DFT results

Crystal; Space group; Case; Method; Remark; Energy relative to the unstrained structure [meV/atom]; Average in-plane normal stress (+ tensile, − compressive) [GPa]
ordered Ba0.5Ca0.5TiO3; Amm2, No. 38; biaxial ε∥ = -1.5%, (010) plane; rigid-ion Morse (force field); doubtful; 6.236; -5.600